Simulation summary

Crystal  Space group  System  Method  Phonon-limited TCR at 300 K (r2SCAN, including any SOC correction) [% per K]
Al1 Re1  P4/nmm, #129  -  Ziman's formula (on r2SCAN's electron-phonon coupling, with PBEsol's spin-orbit correction)  0.379
HfZr3N4  R-3m  -  Ziman's formula (on r2SCAN's electron-phonon coupling, with PBEsol's spin-orbit correction)  0.417
Ge1 Sc4 Te3  I4/mmm, #139  -  Ziman's formula (on r2SCAN's electron-phonon coupling, with PBEsol's spin-orbit correction)  0.361
PdTeSe  P-3m1  spin-orbit: if heavy  Ziman's formula (on r2SCAN's electron-phonon coupling, with PBEsol's spin-orbit correction)  0.348